Simulation summary

LiNbRuGe (lithium niobium ruthenium germanide) (#216), lattice fixed to that of LiNbRuSi by r²SCAN => GH 91.92 GPa, aggregate Young's modulus Y (VRH) 240.3 GPa, elastic constant C11 281.7 GPa, elastic constant C12 171.0 GPa, elastic constant C44 129.1 GPa
AuZn2Sn (P4/mmm), on the lattice of AuZn2Ag by PBEsol => electronic density of states near the Fermi level (within about 0.2 eV) 0.324 states/eV per atom, elastic constant C11 184.9 GPa, elastic constant C12 200.3 GPa, elastic constant C13 185.5 GPa, elastic constant C33 165.3 GPa, elastic constant C44 5.13 GPa
RuNiCoGa intermetallic (#216) by HISS => computed E_gap 0.00 eV
BaZnCdGa2 (Imm2) by PBEsol => ΘD (elastic) 250.1 K
V2Ru4ZnSi (P4/nmm) by r²SCAN => mean atomic volume 13.1 Å3/atom
RaMoF₆ (radium molybdenum fluoride) (#166), -2% biaxial strain parallel to (11-20) by r²SCANh => computed E_gap 1.69 eV
NaTiS₂ (sodium titanium sulfide) (#164) by PBEsol+DMFT => largest long-lived d-shell local moment in the paramagnetic state 0.371 μB, maximum equal-time d-shell moment 1.537 μB, quasi-particle mass in units of the bare band mass 1.410
87R-SiC (R3m), -1.5% uniaxial strain along [1-100] by MACE-MPA-0 (machine-learned potential) => energy relative to the unstrained structure 3.012 meV/atom, uniaxial stress σ (positive in tension) -6.073 GPa
ordered In₀.₅Sc₀.₅N (#164), P-3m1-type order, 25% pairs of dissimilar atoms by r²SCAN => formation energy -1.05 eV per atom
Mn₅Mo₂ intermetallic (#139) by PBEsol (remark: doubtful) => elastic constant C13 154.1 GPa, elastic constant C33 340.5 GPa, elastic constant C44 96.61 GPa, maximum site-projected spin moment 2.393 μB, Poisson's ratio from the Hill-averaged bulk and shear moduli 0.295, longitudinal sound speed in the polycrystalline material 5.299 km s⁻¹
Nb₂MoTe₆ (niobium molybdenum telluride) (#12), +0.5% biaxial strain parallel to (100) by r²SCAN+D3(BJ) => unit-cell parameter a 17.49 Å, b 3.653 Å, cell length c 8.119 Å, ρ_calc 7.209 g cm⁻³, mean nearest-neighbor separation 2.724 Å, shortest Nb nearest-neighbour distance 2.648 Å
CuCo₃Ni₂ intermetallic (#38) by PBEsol => electronic density of states near the Fermi level (within about 0.2 eV) 1.065 states/eV per atom, DOS spin polarization near EF -70.36 %, maximum site-projected spin moment 1.721 μB